Formula, Symmetry, System, Method, ΔE_sub [eV]
In₇GaAs₄Sb₄, "Pm, #6", "Si_As (site 1 of 4), 1/8 substitution", PBEsol, 0.94
beta-InSe, -, "Sn_Se, 1/16 substitution", PET-OMat-S+D3(BJ) (machine-learned potential), 2.43